compound & symmetry & case & functional & result \\
\hline
ordered Sn$_{0.25}$Ge$_{0.75}$C & Pm & - & LDA & computed E$_{gap}$ 0.00 eV \\
Sc$_{2}$InN$_{3}$ & Immm & (001) biaxial strain, ε = +2.4% & RPBE & cell volume per atom 12.8 Å^3/atom \\